Calculated properties

Crystal; Case; Theory; Remark; Si 2p BE shift (reference: mean Si⁰ peak position inside the Si layer) [eV]
SiO₂ film on the Si(001) substrate in model 3; mean line of the regular Si atoms inside the amorphous SiO2 in a stack; PBEsol ΔSCF on HSE06 geometries; "one small model of the interface; the frozen core made Si's shifts 12% too large in test molecules; includes this model's interface dipole"; 3.90